Computed values

[r2SCAN ΔSCF on r2SCAN+rVV10 geometries] pristine Au(111), N atom (in C2H6N; bonded to 2 C, and to 2 Au of the surface) of the adsorbed product of the step SiMe3(NMe2) → SiMe3* + NMe2*, 0.86 nm⁻² coverage (remark: not checked against measurements; the real surface's full reconstruction is left out; the product may have lower forms): core-level N 1s binding-energy shift (relative to N bonded to 2 C and Si in gaseous SiMe3(NMe2), after adding the adsorbate-free surface's work function) = -1.19 eV, initial-state N 1s CLS (ref.: N bonded to 2 C and Si in gas-phase DMATMS, work function Φ of the adsorbate-free surface added) = 2.51 eV, ΔBE_final(N 1s) (screening term, vs N bonded to 2 C and Si in gas-phase Me3SiNMe2, adsorbate-free surface WF added) = -3.70 eV
[CCSD(T)//ωB97X-D3(BJ)] gas-phase dissociative electron attachment e⁻ + Ni(NMe2)2 → Ni(NMe2) + NMe2⁻ (remark: not checked against measurements; a ground state's spin is unsure; spin-contaminated): thermodynamic energy threshold E_thr at 0 K = 2.54 eV
[r2SCAN+rVV10//rev-vdW-DF2] reaction Ru(CO)4* → Ru(CO)3* + CO* on Ru/Si-terminated CsCl-type RuSi(110) precovered with 10.3 H per nm², surface cell area 0.97 nm² (remark: the same calculation in rev-vdW-DF2 missed its lab check on clean surfaces' barriers; the layer rearranges into a higher form than its reference, and a lower one may exist; it may split as it lands; only an estimate, as no saddle converged): activation energy from the adsorbed reactant = 0.16 eV
[DFT-PBEsol] diffusion of the pair of substitutional Cu and a vacancy on Si sites along the (103)[010] symmetric tilt grain boundary in C11b WSi2 (remark: not checked against measurements): segregation energy relative to the same defect in bulk WSi2 (negative = favourable) = -2.24 eV
[DFT-HSE06] interstitial O in amorphous InGaZnO4 (cooled at 270 K/ps), at a site where it rests at charge 0 as a peroxide ion, with O bonded to Ga at 1.98 Å, Ga at 2.12 Å, and O bonded to In at 2.09 Å, In at 2.22 Å (remark: a learned potential made the glass; not checked against measurements, and a related check on crystals missed; a single hole may be bound too weakly; one site in one model; includes a lasting rearrangement of the glass; a lower form of another sort isn't counted): effective correlation energy U = -1.19 eV
[TASK on r2SCAN+rVV10 geometries] 2H-MoS2:As (P63/mmc, [As] = 5.8×10²⁰ cm⁻³, 1.56% of S sites), bulk layered host at its undoped r2SCAN+rVV10 lattice constants, regularly spaced neutral dopants, without spin-orbit effects (remark: the same calculation in HSE06 missed its lab check): plasma effective mass of holes (undoped host, rigid bands, same carrier density) = 0.811 m_0, unscreened free-carrier plasma energy from rigid emptying of the undoped host's valence bands to the same hole concentration = 0.990 eV
[r2SCAN+rVV10] clean w-ZnO(10-10), reaction ZnEt* → Zn* + Et* (further dissociation; following ZnEt2 → ZnEt* + Et*; the grafted Zn is bonded to one O of the surface), 1.34 nm² surface cell (remark: not checked against measurements; a lower path may exist): activation energy = 2.23 eV, reverse activation energy = 0.10 eV
[binary-encounter-Bethe (BEB) theory on G0W0 levels//ωB97X-D3(BJ)] gaseous HfI(NMe2)2, name: bis(dimethylamido)iodohafnium (remark: not checked against measurements): ionization rate constant K_iz for Maxwellian electrons at T_e = 2 eV = 2.2e-15 m³/s, ionization rate constant K_iz for Maxwellian electrons at T_e = 3 eV = 1.2e-14 m³/s, ionization rate constant K_iz for Maxwellian electrons at T_e = 5 eV = 5.6e-14 m³/s, ionization rate constant K_iz for Maxwellian electrons at T_e = 10 eV = 2.4e-13 m³/s
[DFT-r2SCAN] wurtzite GaN, B_Ga–N_i complex, charge +1, Cs symmetry, local vibrational mode: the 2nd highest of 8: fraction of the mode's kinetic energy localized on the defect's B atom = 0.54, normalized kinetic energy distribution (KED) weight in the mode for a neighboring N atom 1.60 Å away from the defect's B = 0.15, normalized kinetic energy distribution (KED) weight in the mode for a neighboring N atom 1.61 Å away from the defect's B = 0.12, normalized kinetic energy distribution (KED) weight in the mode for a neighboring N atom 1.65 Å away from the defect's B = 0.07, inclination to the c axis of the motion of the boron atom in the defect = 81 deg
[DFT-HSE06] tetragonal SrTiO3 (I4/mcm), Au on Ti's site, charge -2, spin 1/2, about C1 symmetry, nucleus: Ti with 6 O at 1.84 to 2.07 Å, 3.87 Å from the atom with the most spin (remark: hardly checked against measurements for such a metal; this charge is never the stable one; some of the distortion may be the host's own): ⁴⁷Ti Fermi contact term a_iso = -5.90 MHz, A_dip(⁴⁷Ti) (A∥ = A_iso + 2A_dip) = -1.22 MHz
[optB88-vdW on rev-vdW-DF2 geometries] pristine Mo(110), ordered monolayer of the carboxylic acid C8H8O2 (R-COOH → RCOO* + ½ H2, R = benzyl), 1-molecule cell, 3.58 molecules/nm² (remark: not checked against measurements; noisy by about 0.05 eV): substrate work function before coating = 4.85 eV
[ωB97X-D3(BJ)] reactant complex of the gas-phase ligand exchange Ni(acac)2 + SiH(CH3)3 → NiH(acac) + Si(CH3)3(OC(CH3)(CHC(CH3)(O))), triplet; acac: acetylacetonate: additional inter-reactant Ni–Si bond distance = 3.08 Å, order of the additional nickel-silicon bond between the two reacting species from Mayer analysis = 0.14, Hirshfeld group charge Q of the atoms originating from the first reactant = -0.07 e, net spin population (α − β) on the first reactant moiety = 1.96
[RPBE-D3//r2SCAN+rVV10] acetylacetone (enol) adsorbed on AlN(10-10), with one OH on each top Al and one H on each top N, coverage 1.08 per nm², intact (remark: not checked against measurements; the surface is metastable, as it has a lower form): adsorption energy E_ads (negative = exothermic) = -0.56 eV
[collision-limit rate theory on CCSD(T)//ωB97X-D3(BJ)] gas-phase ligand exchange between NbHF4 and BH3 to form NbH2F3 and BH2F (remark: not checked against measurements; no saddle was found, and the real rate may be far lower): upper-bound log₁₀[k_∞(100 °C)/(cm³ molec⁻¹ s⁻¹)] = -12.2, upper-bound log₁₀[k_∞(200 °C)/(cm³ molec⁻¹ s⁻¹)] = -11.4, upper-bound log₁₀[k_∞(300 °C)/(cm³ molec⁻¹ s⁻¹)] = -10.9, upper-bound log₁₀[k_∞(400 °C)/(cm³ molec⁻¹ s⁻¹)] = -10.6
[DFT-r2SCAN] cubic NbN (Fm-3m), stretched along [211], otherwise unconstrained (remark: this method missed its lab check; in r2SCAN the structure is unstable, or nearly so, even before it's strained; earlier instabilities weren't tested): ideal tensile strength (first maximum of the true stress) = 38.0 GPa, σ_ideal/E = 0.170
[PBE0-D3(BJ)/SMD//B3LYP-D4] the aqueous cleavage of the Ge-O bond of Ge(OH)3-OGe(OH)3 (a cluster model of GeO2) by F⁻, 6 further explicit waters, etchant at 1 mol/L, an alternative to the lowest path found, associative path (remark: this method missed its lab check): effective activation Gibbs energy at 25 °C (maximum rise above the lowest preceding minimum, reactants included) = 55.5 kJ mol⁻¹
[HSE06 on r2SCAN geometries] non-crystalline In–Ga–Zn oxide with [In]:[Ga]:[Zn] = 1:1:2, O atom (bonded to 1 In, 1 Ga and 1 Zn; 2.83 Å from the defect) at interstitial H (charge -1; as a hydroxyl; nearest metals Ga at 2.3 Å, Zn at 2.4 Å, In at 3.0 Å, Ga at 3.1 Å and In at 3.1 Å) (remark: such values missed their lab check; a learned potential made the glass; it may ionize in a larger cell; metals trap two of the electrons, and in HSE06 such forms are almost never as stable as charge +1): C_Q(¹⁷O) = 5.51 MHz
[r2SCAN+rVV10] (100) silicon with a 2×1 dimer reconstruction and every dimer atom singly H-terminated, etch step H2O2(g) → H2O (near the surface, with no covalent bond to it) + O (on the site's neighbour Si and a further Si), with the surface's Si-Si parted (the first reaction of H2O2 near the Si-Si back bond of (*Si)2(*SiH)SiH; biaxially strained by -2%), 1.14 nm² surface cell (remark: its k-points omit Γ, so the gap may be too wide): HOMO level of the slab before the etch step (E_vac = 0) = -5.05 eV, energy of the lowest unoccupied state of the initial slab, referenced to vacuum = -3.39 eV
[DFT-r2SCAN] GaP (F-43m) with Be on 1.56% of the Ga sites (3.9×10²⁰ cm⁻³), periodic array of neutral dopants, at the undoped r2SCAN lattice, no spin-orbit coupling (remark: not checked against measurements): valence band maximum relative to the Fermi level in the undoped crystal with the same hole density and a uniform neutralising background = 0.137 eV
[optB88-vdW//rev-vdW-DF2] NHNH adsorbed on Ir(100) (remark: the same calculation in rev-vdW-DF2 missed its lab check): E_ads (negative if bound) = -3.16 eV, reaction energy of formation from gaseous NH3 and gaseous H2 = 0.02 eV
[r2SCAN+rVV10] Pb adatom on freestanding 1H-MoS2 (monolayer) with one Mo atom substituted by Re, at the relaxed adatom position (remark: this method missed its lab check): distance from the sheet's mid-plane = 4.15 Å
[DFT-r2SCAN] non-crystalline In-Ga oxide of metal composition In:Ga = 1:2, Ga atom (with a share of the trapped electrons; neighbours O at 1.85, 1.92 and 1.92 Å; nearest metal In at 2.57 Å; 5.11 Å from the defect) at an O vacancy holding one H (charge -1; as H on metal; the missing O was bonded to 1 In and 3 Ga; nearest metals Ga at 1.4 Å, Ga at 2.0 Å, Ga at 2.3 Å, In at 3.1 Å and Ga at 3.3 Å) (remark: a learned potential made the glass; metals trap two of the electrons, and in HSE06 such forms are almost never as stable as charge +1): additional s electron count in the atom's sphere compared with its defect-free value = 0.12
[r2SCAN+rVV10] Ge(110) with adsorbed H covering the rest of the surface, gain peak (mostly the Ge-H stretch of GeH bonded to three Ge) in the infrared difference spectrum (after less before, reacting groups only, field normal to the surface, 20 cm-1 line width) of the step SiH4(g) → SiH3* + H* (at two bonded surface atoms (bare Ge and bare Ge)), cell area 1.4 nm² (remark: not checked against measurements; the product may have lower forms): IR intensity gained per cell (single-line equivalent at equal height) = 23 km/mol
[DD-PBE0 on HSE06 geometries] HfZrO4 (Pc), Mg on Hf's site next to Y on Hf's site, polar orthorhombic phase, Hf and Zr in alternate (001) planes, charge 0, spin 1/2, about C1 symmetry, nucleus: Zr with 7 O at 2.06 to 2.27 Å, 2.1 Å from the atom with the most spin (remark: a lower, rearranged state exists; the isotropic part lacks core polarization): anisotropic component (A∥ − A_iso)/2 of the ⁹¹Zr hyperfine tensor = -0.61 MHz